With DFT (PBE), we obtain for Hf3TiO8 (space group P-4m2) (on the lattice of Hf3ZrO8) a mean electron mass of 1.32 electron masses.